DFT results

Crystal & Case & Theory & Remark & G$_{rel}$ of the product complex (25 °C, reference: infinitely separated reactants) [kJ/mol] \\
\hline
H$_3$O⁺-assisted hydrolysis of Si(CH$_3$)$_2$(NH$_2$)–NHSiH$_3$ (a cluster mimicking SiCN) at the Si–N bond in water & 3 further explicit waters, etchant at 1 mol/L, associative path & r²SCAN-D4/SMD//B3LYP-D4 & this method missed its lab check & -59.8 \\
Ge–O bond cleavage in GeF$_3$-OGe(OH)$_3$ (a cluster model of GeO$_2$) by HF together with H$_3$O⁺ in aqueous solution & 3 further explicit waters, etchant at 1 mol/L, its parts already together, associative path & ωB97M-V/SMD//B3LYP-D4 & this method missed its lab check & -39.3 \\
the aqueous cleavage of the Si-N bond of Si(NH2)3-NH2 (a cluster model of silicon nitride) by two HF & 3 further explicit waters, etchant at 1 mol/L, its parts already together, associative path & PBE0-D3(BJ)/SMD//B3LYP-D4 & this method missed its lab check & -117.7 \\
Si(NH$_2$)$_3$-N(SiH$_3$)$_2$ + H$_3$PO$_4$ reaction in water (Si–N bond breaking, silicon nitride cluster model) & 3 further explicit waters, etchant at 1 mol/L, associative path & ωB97M-V/C-PCM//B3LYP-D4 & this method missed its lab check & -89.9 \\
aqueous-phase scission of the silicon–oxygen bond in Si(OSiH$_3$)$_2$(OH)-OSiH$_3$ (a molecular model for SiO$_2$) by the HF$_2$⁻ ion & 3 further explicit waters, etchant at 1 mol/L, associative path & ωB97M-V/SMD//B3LYP-D4 & this method missed its lab check & 22.6 \\
breaking of the Al-O bond in a cluster model of Al$_2$O$_3$, AlF$_2$(H$_2$O)-OAl(OH)$_2$(H$_2$O), by aqueous H$_2$O$_2$ along a pathway that preserves the latter's O-O bond & 3 further explicit waters, etchant at 1 mol/L, a path on which the metal first binds the new group & ωB97M-V/SMD//B3LYP-D4 & this method missed its lab check; includes the metal's uptake of water; the metal may hold too few waters; forms with a further bridge, which can be much lower, were left out & 10.9 \\
aqueous cleavage of the Si-O bond of SiF3-OPO(OH)2 (a cluster model of phosphosilicate glass) by HF with H3O⁺ & 3 further explicit waters, etchant at 1 mol/L, its parts already together, associative path & PBE0-D3(BJ)/SMD//B3LYP-D4 & this method missed its lab check & -15.3 \\
HF$_2$⁻ attack on Zn(OH)(H$_2$O)$_2$–OGa(OH)$_2$(H$_2$O) with Zn–O bond rupture in water (molecular model of indium, gallium, zinc or tin oxides such as IGZO or ITO) & 3 further explicit waters, etchant at 1 mol/L, a path on which the metal first binds the new group & LC-ωPBE-D3(BJ)/SMD//B3LYP-D4 & this method missed its lab check; includes the metal's uptake of water; the metal may hold too few waters; forms with a further bridge, which can be much lower, were left out & -2.4 \\
HF$_2$⁻-induced Si–N bond scission at the Si(NH$_2$)$_2$-NH unit of the silicon nitride model ring Si(NH$_2$)$_2$NH(SiH$_2$NH)$_2$ in water & 3 further explicit waters, etchant at 1 mol/L, associative path & ωB97M-V/SMD//B3LYP-D4 & this method missed its lab check & -64.0 \\
aqueous-phase scission of the yttrium–oxygen bond in YCl$_2$(H$_2$O)-OY(OH)$_2$(H$_2$O) (a molecular model for Y$_2$O$_3$) by HCl & 3 further explicit waters, etchant at 1 mol/L, its parts already together, a path on which the metal first binds the new group & ωB97M-V/C-PCM//B3LYP-D4 & this method missed its lab check; includes the metal's uptake of water; the metal may hold too few waters; forms with a further bridge, which can be much lower, were left out & -104.1 \\
hydrolytic cleavage of the silicon–nitrogen bond of the SiCN model compound Si(NH$_2$)$_3$-N(CH$_3$)$_2$ facilitated by aqueous H$_3$PO$_4$ & 3 further explicit waters, etchant at 1 mol/L, associative path & LC-ωPBE-D3(BJ)/SMD//B3LYP-D4 & this method missed its lab check & -162.4 \\
breaking of the Si-O bond in a cluster model of SiO$_2$, Si(OH)$_3$-OSi(OH)$_3$, by aqueous H$_2$O$_2$ along a pathway that preserves the latter's O-O bond & 3 further explicit waters, etchant at 1 mol/L, associative path & PBE0-D3(BJ)/SMD//B3LYP-D4 & this method missed its lab check & 39.1 \\
Si–O bond cleavage in Si(OH)F$_2$-OSi(OH)$_3$ (a cluster model of SiO$_2$) by HF together with H$_3$O⁺ in aqueous solution & 3 further explicit waters, etchant at 1 mol/L, its parts already together, associative path & r²SCAN-D4/SMD//B3LYP-D4 & this method missed its lab check & 21.2 \\
Ge-Si bond oxidation in an aqueous medium with H$_2$O$_2$ as the oxidizing agent (SiGe represented by a Ge(SiH$_3$)F$_2$-SiH$_3$ cluster) & 3 further explicit waters, etchant at 1 mol/L, multistep oxidation & r²SCAN-D4/SMD//B3LYP-D4 & this method missed its lab check; a structure keeps a stray imaginary mode & -430.9 \\
wet-etch reaction in which HF in water breaks the Si-Si bond of silicon modeled as a Si(OH)F$_2$-SiH$_3$ cluster & 3 further explicit waters, etchant at 1 mol/L, associative path & ωB97M-V/C-PCM//B3LYP-D4 & this method missed its lab check & -79.7 \\
the aqueous cleavage of the Si-N bond of Si(NH2)3-NHBH2 (a cluster model of SiBN) by HF & 3 further explicit waters, etchant at 1 mol/L, associative path & ωB97M-V/C-PCM//B3LYP-D4 & this method missed its lab check & -76.3 \\